formula & space group & case & method & result \\
\hline
Ni₃ZnC & Pm3̄m & -0.8% isotropic strain within the (001) plane & PBEsol & lowest zone-center optical phonon frequency (negative if imaginary) 142.6 cm⁻¹ \\
Al₂IClBr₄ & P1 & - & PET-OMat-S+D3(BJ) (machine-learned potential) & lowest zone-center optical phonon frequency (negative if imaginary) 61.96 cm⁻¹ \\
ScZrGe₄ & F4̄3m & - & HSE06 & lowest zone-center optical phonon frequency (negative if imaginary) -66.05 cm⁻¹ \\
CsTlY₂Se₄ & P6̄m2 & - & PBEsol & lowest zone-center optical phonon frequency (negative if imaginary) 37.44 cm⁻¹; mean electronic dielectric constant ε∞ 7.002; κl,avg (300 K) 1.513 W m-1 K-1; lattice thermal conductivity perpendicular to the c axis at 300 K 1.823 W m-1 K-1; lattice contribution to the c-axis thermal conductivity at 300 K 0.895 W m-1 K-1; directionally averaged lattice thermal conductivity at 300 K without isotope scattering 1.519 W m-1 K-1 \\